| crystal | symmetry | method | result |
|---|---|---|---|
| CuY4Se2S | P2/m | r²SCAN | distance between the nearest yttrium and copper atoms 2.77 Å; distance between the nearest yttrium and sulfur atoms 2.79 Å; distance between the nearest yttrium and selenium atoms 2.90 Å |
| Mn2CoPtN | P4/mmm | r²SCAN | distance between the nearest cobalt and nitrogen atoms 1.85 Å; distance between the nearest manganese and nitrogen atoms 2.01 Å; distance between the nearest manganese and platinum atoms 2.73 Å |
| C26H18N4 | P-1 | r2SCAN+rVV10 | distance between the nearest carbon and hydrogen atoms 1.08 Å; distance between the nearest carbon and nitrogen atoms 1.17 Å; C–C nearest-neighbor distance 1.35 Å |
| La8As5S3 | R-3m | r2SCAN+rVV10 | distance between the nearest lanthanum and arsenic atoms 3.03 Å; distance between the nearest lanthanum and sulfur atoms 3.03 Å |
| InBa4P4 | P42/nmc | r2SCAN+rVV10 | distance between the nearest indium and phosphorus atoms 2.58 Å; distance between the nearest barium and phosphorus atoms 3.27 Å |
| C7H5N3O | P21/c | r2SCAN+rVV10 | distance between the nearest carbon and hydrogen atoms 1.08 Å; distance between the nearest hydrogen and oxygen atoms 1.09 Å; distance between the nearest carbon and nitrogen atoms 1.16 Å; C–C nearest-neighbor distance 1.38 Å |
| Cu2NiBa | R3m | r²SCAN | distance between the nearest nickel and copper atoms 2.43 Å; Cu–Cu nearest-neighbor distance 2.44 Å; distance between the nearest barium and nickel atoms 2.93 Å |
| RaLiB3S6 | Cc | r²SCAN | distance between the nearest boron and sulfur atoms 1.78 Å; distance between the nearest lithium and sulfur atoms 2.45 Å; distance between the nearest radium and sulfur atoms 3.27 Å |
| Ru5Y2GeB2 | P4/mbm | r²SCAN | distance between the nearest ruthenium and boron atoms 2.24 Å; distance between the nearest ruthenium and germanium atoms 2.65 Å; distance between the nearest yttrium and boron atoms 2.71 Å |
| Rb3CaP2O8 | C2/m | r²SCAN | distance between the nearest phosphorus and oxygen atoms 1.54 Å; distance between the nearest calcium and oxygen atoms 2.33 Å; distance between the nearest rubidium and oxygen atoms 2.77 Å |
| L12 AlFe3 | - | r²SCAN | distance between the nearest iron and aluminum atoms 2.58 Å; Fe–Fe nearest-neighbor distance 2.58 Å |
| V2CoS6 | C2/m | r2SCAN+rVV10 | distance between the nearest cobalt and sulfur atoms 2.18 Å; distance between the nearest vanadium and sulfur atoms 2.36 Å |
| Ca4GeAs | P4/mmm | r²SCAN | distance between the nearest calcium and germanium atoms 3.05 Å; distance between the nearest calcium and arsenic atoms 3.07 Å |
| SnK2Te3O12 | R-3m | r²SCAN | distance between the nearest tellurium and oxygen atoms 1.88 Å; distance between the nearest tin and oxygen atoms 2.04 Å; distance between the nearest potassium and oxygen atoms 2.99 Å |
| Bi6In5Ba4 | Cmc21 | r2SCAN+rVV10 | distance between the nearest indium and bismuth atoms 2.96 Å; distance between the nearest barium and bismuth atoms 3.54 Å; distance between the nearest barium and indium atoms 3.58 Å |
| Mo6ZnTe6 | C2 | r2SCAN+rVV10 | Mo–Mo nearest-neighbor distance 2.62 Å; distance between the nearest zinc and tellurium atoms 2.66 Å; distance between the nearest molybdenum and tellurium atoms 2.80 Å |
| SnCu2La2Ge | P-6m2 | r²SCAN | distance between the nearest copper and germanium atoms 2.56 Å; distance between the nearest copper and tin atoms 2.56 Å; distance between the nearest lanthanum and germanium atoms 3.25 Å |
| K3Ce2VS6 | C2/m | r2SCAN+rVV10 | distance between the nearest vanadium and sulfur atoms 2.61 Å; distance between the nearest cerium and sulfur atoms 2.79 Å; distance between the nearest potassium and sulfur atoms 3.12 Å |
| BiMoO4Br | C2/m | r²SCAN | distance between the nearest molybdenum and oxygen atoms 1.74 Å; distance between the nearest bismuth and oxygen atoms 2.24 Å; distance between the nearest bismuth and bromine atoms 2.77 Å |
| Mn5MgP3 | Cmcm | r²SCAN | distance between the nearest manganese and phosphorus atoms 2.32 Å; Mn–Mn nearest-neighbor distance 2.52 Å; distance between the nearest magnesium and phosphorus atoms 2.78 Å |
| CdKAsO4 | R-3 | r²SCAN | distance between the nearest arsenic and oxygen atoms 1.67 Å; distance between the nearest cadmium and oxygen atoms 2.26 Å; distance between the nearest potassium and oxygen atoms 2.60 Å |
| NiPd8Ag2 | C2/m | r²SCAN | distance between the nearest nickel and palladium atoms 2.67 Å; Pd–Pd nearest-neighbor distance 2.68 Å; distance between the nearest palladium and silver atoms 2.78 Å |
| AlAuS2 | Cc | r²SCAN | distance between the nearest aluminum and sulfur atoms 2.27 Å; distance between the nearest gold and sulfur atoms 2.32 Å |
| KHgS3C3N3 | P21/m | r²SCAN | distance between the nearest carbon and nitrogen atoms 1.17 Å; distance between the nearest carbon and sulfur atoms 1.65 Å; distance between the nearest mercury and sulfur atoms 2.44 Å; distance between the nearest potassium and nitrogen atoms 2.92 Å |